We ran r²SCAN on a (001)-oriented surface of tetragonal Ga1 In1 Mg1 O4 (space group P4₁22, no. 91) (remark: may be polar) and found that its specific surface energy is 2.11 J/m^2. We ran r2SCAN+rVV10 on ZnSiAsP (space group I212121) and found that its r2SCAN-BTE phonon thermal conductivity at room temperature, maximised over all directions is 21.42 W m-1 K-1.